{"formula": "LaIr2GaSn", "sg": "P4/nmm", "xc": "r2SCAN", "average partial charge on lanthanum by Bader partitioning [e]": 1.65, "average partial charge on iridium by Bader partitioning [e]": -1.27, "average partial charge on gallium by Bader partitioning [e]": 0.41, "average partial charge on tin by Bader partitioning [e]": 0.47}